DFT results

formula & case & theory & d(B-Si) of the new bond, product [Å] & d(H-Si) of the new bond, product [Å] \\
\hline
clean adatom-covered Si(111)-(2×2) surface & reaction BH3(g) → BH2* + H* (dissociative adsorption; BH2 goes to the Si rest atom and H to the Si adatom) at an adatom and the nearest rest atom (bare Si and bare Si), 1.54 nm² cell & r2SCAN+rVV10 & 1.98 & 1.50 \\